With Boltzmann equation in r²SCAN+rVV10, we obtain for ZnAlAsSe (space group R3m) (temperature: 300) an average lattice thermal conductivity at 300 K (r2SCAN+rVV10) of 18.9 W m⁻¹ K⁻¹, a lattice thermal conductivity along the least conductive direction at 300 K (BTE, r2SCAN) of 16.57 W m⁻¹ K⁻¹, a lattice thermal conductivity anisotropy ratio κ_max/κ_min at 300 K (BTE, r2SCAN) of 1.21, an average phonon broadening relative to mode frequency at 300 K from the BTE with the r2SCAN functional of 0.63 % and a wave-like tunneling fraction of the lattice thermal conductivity at 300 K from the Boltzmann transport equation with r2SCAN of 0.32 %.
With r²SCAN+rVV10, we obtain for AsTa2 (space group #58) a cell volume per atom of 16.8 Å3/atom.
With HSE06, we obtain for NaLi2ErO3 (space group P21/c) (remark: 4f levels left out) a calculated band-gap energy of 6.31 eV.
With r2SCAN, we obtain for KSrBiTeO6 (space group Pc) a cell volume per atom of 14.6 Å3/atom.